Calculations on an O atom (neighbours Ga at 1.83 Å (which has 4 O), Ga at 1.89 Å (3 O), Ga at 1.92 Å (5 O); 3.07 Å from the defect) at an O vacancy (charge +1; the missing O was bonded to 1 In and 3 Ga; nearest metals Ga at 1.8 Å, Ga at 1.8 Å, Ga at 2.3 Å, In at 2.8 Å and Ga at 3.1 Å) in amorphous ternary oxide containing indium and gallium in a mole ratio of 1 to 2 with LAK on r2SCAN geometries (remark: a learned potential made the glass; this form is never the stable one in HSE06) yield a s-orbital spin population in the atom's PAW sphere of 0.005 electrons and a p-orbital spin population in the atom's PAW sphere of 0.044 electrons.
Calculations on ReCoB in Pnma (r2SCAN structure, axes b < a < c) with r2SCAN + spin-orbit coupling + Boltzmann transport with a constant mean free path (remark: the same calculation in r2SCAN missed its lab check; so anisotropic that a polycrystal's value can lie far from the mean) yield a nH(295 K) from the magnitude of the mean Hall coefficient of 3.47 ×10²² cm⁻³ and a Hall mobility at 295 K normalized to a 1 nm mean free path of 1.14 cm² V⁻¹ s⁻¹.